Calculations on Ta2Zr2MoP5 (P-6m2) with PET-OMat-S (machine-learned potential) (remark: without LO-TO splitting) yield a top optical phonon of 402 cm⁻¹. With GAM, we obtain for NbO2F (niobium dioxyfluoride) (Imma) a volume of 15.4 Å³ per atom.